Calculated properties

Calculations on Br₃ClK₂O₂Os in Fmm2 with MACE-MPA-0+D3(BJ) (machine-learned potential) (remark: doubtful: the cell and its end members may not have kept one structure) yield an excess enthalpy over a mechanical mixture of I4/mmm K₂OsO₂Cl₄ and I4/mmm K₂OsO₂Br₄ of 0.347 meV per atom.
Calculations on BrCl₃K₂O₂Os in Fmm2 with hybrid DFT (HSE06) (remark: doubtful: the cell and its end members may not have kept one structure) yield an excess enthalpy over a mechanical mixture of I4/mmm K₂OsO₂Cl₄ and I4/mmm K₂OsO₂Br₄ of 2.460 meV per atom.